Calculated properties

Compound & Case & Method & Remark & Arrhenius parameter Ea for the rate constant from the adsorbed state at 250 °C [eV] & log10 k_fwd (k_fwd in s⁻¹, adsorbed reactant) at 250 °C & log10 kr (reverse reaction, kr in s⁻¹) at 250 °C & log10 of the fraction of impinging molecules that react at 250 °C \\
\hline
methylated a-SiO2 (SiOCH model) with 2.8 Si-CH3 and 1.4 OH per nm² & reaction O-H* + SiMe3Cl → O-SiMe3* + HCl (SiMe3Cl = chlorotrimethylsilane), 1.45 nm² periodic slab, gas held at 10 Pa & transition-state theory on rev-vdW-DF2//r²SCAN+rVV10 & this method missed its lab check on sticking probabilities; one patch of a glass that a learned potential made; the slab may have a lower form & 1.29 & -0.8 & -1.7 & -12.6 \\